At the GGA-PBEsol level, a substitutional indium impurity at the germanium site (In_Ge) in a sheet of germanium diselenide (1 in 12) shows a length of lattice vector a of 3.580 Å, a vertical distance between the top and bottom atoms of 3.096 Å, an average bond length at the dopant site (6 nearest neighbors) of 2.709 Å and a per-atom area change ΔA/A0 of 0.565 %.
According to GGA-PBEsol, a substitutional bismuth impurity at the lead site (Bi_Pb) (site 1 of 5) in Pb₅S₃SeTe (R3m) (1 in 20) has a length of lattice vector a of 4.285 Å, a length of lattice vector c of 52.10 Å, an average bond length at the dopant site (6 nearest neighbors) of 2.866 Å and a ΔV_atom/V_atom of -0.074 %.
According to GGA-PBEsol, briartite (Cu₂FeGeS₄) has a length of lattice vector a of 5.257 Å and a length of lattice vector c of 10.41 Å. Experimentally, it has a = 5.33, c = 10.528 Å (stannite, 300 K).
At the GGA-PBE level, a substitutional germanium impurity at the antimony site (Ge_Sb) in InAlNSb (R3m) (1 in 7) shows a length of lattice vector a of 3.895 Å, a length of lattice vector c of 19.88 Å, an average bond length at the dopant site (4 nearest neighbors) of 2.521 Å and a ΔV_atom/V_atom of -2.261 %.
According to PBE+D3(BJ), Hf₂VS₄Se₂ (Cm) has a length of lattice vector a of 18.28 Å, a b lattice parameter of 3.514 Å, a length of lattice vector c of 5.798 Å, a ρ_calc of 6.188 g cm⁻³, a mean nearest-neighbor separation of 2.483 Å and a β (conventional cell) of 90.18 degrees.
According to GGA-PBEsol, a substitutional bismuth impurity at the lead site (Bi_Pb) in PbCdS₂ (Pmn2₁) (25% Bi) has a length of lattice vector a of 3.864 Å, a b lattice parameter of 7.118 Å, a length of lattice vector c of 6.802 Å, an average bond length at the dopant site (6 nearest neighbors) of 2.862 Å and a ΔV_atom/V_atom of -1.007 %.
According to GGA-PBEsol, a substitutional carbon impurity at the nitrogen site (C_N) (site 1 of 6) in Ga₂AlN₃ (P3m1) (16.7% C) has a length of lattice vector a of 3.153 Å, a length of lattice vector c of 15.73 Å, an average bond length at the dopant site (4 nearest neighbors) of 2.012 Å and a ΔV_atom/V_atom of 1.964 %.
At the GGA-PBEsol level, aluminium selenide (Cc) shows a length of lattice vector a of 11.66 Å, a b lattice parameter of 6.700 Å and a length of lattice vector c of 7.327 Å.
At the r²SCAN level, Ti substituting for Sc in C15 ScAl2 (Fd-3m) (1 in 8) shows a length of lattice vector a of 7.516 Å, an average bond length at the dopant site (16 nearest neighbors) of 3.126 Å and a ΔV_atom/V_atom of -1.558 %.
According to GGA-PBEsol, H substituting for O (1-fold site) in PbVO3 (P4mm) (1 in 18) has a length of lattice vector a of 3.827 Å, a length of lattice vector c of 4.297 Å, an average distance from the dopant site to its nearest neighbor of 1.792 Å and a ΔV_atom/V_atom of -5.194 %.
At the GGA-PBE level, InAg₃O₂ (R-3m) shows a length of lattice vector a of 6.490 Å, a length of lattice vector c of 9.897 Å, a ρ_calc of 6.491 g cm⁻³, a mean nearest-neighbor separation of 2.139 Å and an avg. distance from In to its 2 NNs of 2.364 Å.
At the GGA-PBE level, tetragonal platinum monosulfide shows a length of lattice vector a of 3.530 Å, a length of lattice vector c of 6.108 Å, a ρ_calc of 9.913 g cm⁻³, a mean nearest-neighbor separation of 2.334 Å and a minimum atomic pair distance r_min of 2.334 Å. When it is measured, a = 3.469, c = 6.109 Å (tetragonal, B17) and the density is 10.1 g/cm³.
According to r²SCAN, a substitutional antimony impurity at the tin site (Sb_Sn) in TiSn₃S₈ (R-3m) (1 in 6) has a length of lattice vector a of 7.374 Å, a length of lattice vector c of 17.56 Å, an average bond length at the dopant site (6 nearest neighbors) of 2.592 Å and a ΔV_atom/V_atom of 0.297 %.
According to GGA-PBEsol, cubic boron arsenide (F-43m) has a length of lattice vector a of 4.778 Å. As measured, it has a = 4.777 Å.
According to r²SCAN, a substitutional tin impurity at the germanium site (Sn_Ge) (site 1 of 2) in PtPd₃Ge₂Si₂ (Pm) (25% Sn) has a length of lattice vector a of 5.733 Å, a b lattice parameter of 3.603 Å, a length of lattice vector c of 6.207 Å, an average bond length at the dopant site (8 nearest neighbors) of 2.745 Å and a ΔV_atom/V_atom of 2.900 %.
At the GGA-PBE level, Mg₂CdO₃ (Immm) shows a length of lattice vector a of 3.118 Å, a b lattice parameter of 4.502 Å and a length of lattice vector c of 9.484 Å.